{"formula": "InAg₃F₆", "sg": "P2₁/c", "xc": "r2SCAN", "electronic contribution to the dielectric constant from r2SCAN": 2.96}